Computed values

When C10H10N2O4 (P21/c) is calculated with r²SCAN+rVV10, the valence-band separation Ev1 − Ev2 is 0.00 eV.

When orthorhombic Li₂B₃O₄F₃ (P2₁2₁2₁) is calculated with r²SCAN, the valence-band separation Ev1 − Ev2 is 0.00 eV.

When rhombohedral Pb₃(AsO₄)₂ (R3̄m) is calculated with r²SCAN, the valence-band separation Ev1 − Ev2 is 0.57 eV.

When C7H5N3O2 (P-1) is calculated with r²SCAN+rVV10, the valence-band separation Ev1 − Ev2 is 0.04 eV.

We ran r²SCAN+rVV10 on SbBrO2F6 (P2/c) and found that its valence-band separation Ev1 − Ev2 is 0.00 eV.

We ran r²SCAN+rVV10 on triclinic Li₂ThSnCl₈ (P1̄) and found that its valence-band separation Ev1 − Ev2 is 1.07 eV.

We ran r²SCAN on rhombohedral Zn₃TeO₆ (R3̄) and found that its valence-band separation Ev1 − Ev2 is 0.06 eV.

When monoclinic K₂TiBr₄F₂ (C2/m) is calculated with r²SCAN+rVV10, the valence-band separation Ev1 − Ev2 is 0.27 eV.

When tetragonal SrTe₃O₈ (P4₂/m) is calculated with r²SCAN, the valence-band separation Ev1 − Ev2 is 0.00 eV.

When monoclinic C₁₈H₁₈O₅ (C2) is calculated with r²SCAN+rVV10, the valence-band separation Ev1 − Ev2 is 0.00 eV.

When C8H8B2F4 (P21/c) is calculated with r²SCAN+rVV10, the valence-band separation Ev1 − Ev2 is 0.00 eV.

When orthorhombic AsClF₂ (Ama2) is calculated with r²SCAN+rVV10, the valence-band separation Ev1 − Ev2 is 0.00 eV.